Calculated properties

According to r²SCAN+rVV10, vanadium disulfide in #186 has an intraband plasma frequency of 0.43 eV, an rms electron group velocity at EF of 1.49 ×10⁵ m/s, an interconnect figure of merit ρλ of 587 ×10⁻¹⁶ Ω m², a lowest plasma frequency ωp of 0.10 eV, a maximum plasma energy ħω_p of 0.52 eV and a ρλ product along the best axis of 401 ×10⁻¹⁶ Ω m².
At the r2SCAN level, Sc4SeS2 in #166 shows an imaginary dielectric function ε2 (interband only) at 3 eV of 5.3 and an imaginary dielectric function ε2 (interband only) at 5 eV of 7.4.